Simulation summary

Calculations on Cs3AsTe3 (space group C2/c) with r2SCAN+rVV10 yield a formation energy per atom of -0.9 eV atom⁻¹. Calculations on Au₃VTe₄ (space group P4̄3m) with r2SCAN+rVV10 yield a bulk modulus B of 31 GPa. Calculations on Hf₂Ni₂Sn (space group P4₂/mnm) with r2SCAN yield a ratio of the second-largest to the largest principal plasma energy of 0.77, a solar absorptance αs (flat surface) of 43 %, a light transmittance τv of a layer of thickness 10 nm under daylight illumination of 19 %, a LSPR quality factor −ε′/ε″ (λ = 633 nm) of 0.00, a R(633 nm) of 56 % and a reflectivity difference ΔR between polarisations at λ = 633 nm of 1 points. With PBEsol, we obtain for La₂ScO₃ (space group Immm) a formation energy per atom of -2.9 eV atom⁻¹.